orthorhombic barium zinc fluoride (BaZnF₄) (Pnma, No. 62); r²SCAN; average net Bader charge per Ba atom: 1.74 e; average net Bader charge per Zn atom: 1.50 e; average net Bader charge per F atom: -0.81 e
tetragonal Ba₂IrN₂ (I4/mmm, No. 139); r²SCAN; average net Bader charge per Ba atom: 1.36 e; average net Bader charge per Ir atom: 0.06 e; average net Bader charge per N atom: -1.39 e
monoclinic Tl₂Sn₃Se₆ (C2/m, No. 12); r2SCAN+rVV10; average net Bader charge per Tl atom: 0.54 e; average net Bader charge per Sn atom: 1.19 e; average net Bader charge per Se atom: -0.78 e
monoclinic Cu₃SeCl₂ (Cc, No. 9); r²SCAN; average net Bader charge per Cu atom: 0.61 e; average net Bader charge per Se atom: -0.59 e; average net Bader charge per Cl atom: -0.62 e
triclinic C₁₆H₁₆O₅S (P1̄, No. 2); r2SCAN+rVV10; average net Bader charge per C atom: 0.12 e; average net Bader charge per H atom: 0.07 e; average net Bader charge per O atom: -1.27 e; average net Bader charge per S atom: 3.26 e
orthorhombic Cu₂HgGeTe₂Se₂ (Fmm2, No. 42); r2SCAN+rVV10; average net Bader charge per Cu atom: 0.32 e; average net Bader charge per Hg atom: 0.27 e; average net Bader charge per Ge atom: 0.68 e; average net Bader charge per Te atom: -0.23 e; average net Bader charge per Se atom: -0.57 e
LaCeRu2Sn2 (Cm); r²SCAN; average net Bader charge per La atom: 1.31 e; average net Bader charge per Ce atom: 1.20 e; average net Bader charge per Ru atom: -0.95 e; average net Bader charge per Sn atom: -0.30 e
monoclinic Sr₂AmOsO₆ (P2₁/c, No. 14); r²SCAN; average net Bader charge per Sr atom: 1.62 e; average net Bader charge per Am atom: 2.08 e; average net Bader charge per Os atom: 2.26 e; average net Bader charge per O atom: -1.26 e